Formula	Case	Theory	Remark	Result
F-terminated amorphous Al$_{2}$O$_{3}$ (7.2 F nm⁻²)	Cl atom (bonded to Ta; Cl-Ta 2.26 Å; one of 2 alike) of intact adsorbed TaCl5, coverage 0.90 per nm²	PBEsol ΔSCF on r2SCAN+rVV10 geometries	not checked against measurements; one small patch, and a learned potential made the glass; the surface is metastable, as it has a lower form; a bond of the surface opens	Cl 2p3/2 core-level shift relative to Cl bonded to Ta in gas-phase TaCl$_{5}$ (heavy-atom neighbor at 2.27 Å) -0.66 eV
bare (111) surface of cubic bixbyite In$_{2}$O$_{3}$	Cl atom (in Cl3Hf; bonded to Hf; Cl-Hf 2.32 Å) of the adsorbed product of the step HfCl4 → HfCl3* + Cl*, coverage 0.56 per nm²	r2SCAN ΔSCF on r2SCAN+rVV10 geometries	not checked against measurements; the product may have lower forms	Cl 2p3/2 core-level shift with respect to Hf-bound Cl in gaseous HfCl$_{4}$ -2.45 eV; initial-state term of ΔE$_{B}$(Cl 2p3/2) relative to Cl attached to Hf in HfCl$_{4}$ gas -1.44 eV; final-state relaxation contribution to the Cl 2p3/2 chemical shift from chlorine bonded to hafnium in the free HfCl$_{4}$ molecule -1.01 eV
bare Mo(110) slab	Cl atom (bonded to 3 Mo of the surface; one of 2 alike) of reacted SiH2Cl2 (split into SiH2 (on Mo) and 2 × Cl (on Mo)), coverage 0.89 per nm²	PBEsol ΔSCF on r2SCAN+rVV10 geometries	not checked against measurements; other products may be lower	Cl 2p3/2 binding energy plus the adsorbate-free surface's work function minus the 2p3/2 binding energy of Cl bonded to Si in gaseous SiH$_{2}$Cl$_{2}$ -2.30 eV
Ru(0001) slab with an ordered (2×2) overlayer of O adatoms in threefold hcp positions (¼ monolayer)	Cl atom (bonded to Si, and to Ru of the surface) of intact adsorbed SiMe3Cl, coverage 0.99 per nm²	PBEsol ΔSCF on r2SCAN+rVV10 geometries	not checked against measurements; at best metastable, as a reacted form is lower	core-level Cl 2p3/2 binding-energy shift (relative to Cl bonded to Si in gaseous SiMe3Cl, after adding the adsorbate-free surface's work function) -0.49 eV